DFT results

When a Mn$_{Ir}$ center in Cu3Au-type VIr$_{3}$ (substitution level 1/24) is calculated with vdW-DF-cx, the density of states N(E) averaged over approximately E$_{F}$ ± 0.4 eV is 0.654 states/eV per atom, the spin polarisation in the vicinity of the Fermi level is -6.04 %, the total spin magnetic moment of the cell is 1.452 μ_B and the largest local spin magnetic moment μ$_{spin}$ is 1.764 μ_B.
When a neutral V$_{Mg}$ center (site 5 of 5) in Mg$_{15}$Si (#187) (cell size N$_{atoms}$ = 48) is calculated with HSE03, the density of states N(E) averaged over approximately E$_{F}$ ± 0.4 eV is 0.362 states/eV per atom.